amorphous InGaZnO4 of low density (5.53 g/cm³), defect-free | HSE06 ΔSCF on r2SCAN geometries (remark: such values missed their lab check; a learned potential made the glass) | change in the mean binding-energy difference O 1s less In 3d (relative to crystalline In2O3, highest of 8 quenched samples) 0.23 eV | scatter (1σ) of the change in the mean binding-energy difference O 1s less In 3d (over 8 quenched samples) 0.10 eV | change in the mean binding-energy difference O 1s less Zn 2p (relative to crystalline ZnO, mean over 8 quenched samples) -0.27 eV | change in the mean binding-energy difference O 1s less Zn 2p (relative to crystalline ZnO, lowest of 8 quenched samples) -0.40 eV | change in the mean binding-energy difference O 1s less Zn 2p (relative to crystalline ZnO, highest of 8 quenched samples) -0.10 eV | scatter (1σ) of the change in the mean binding-energy difference O 1s less Zn 2p (over 8 quenched samples) 0.11 eV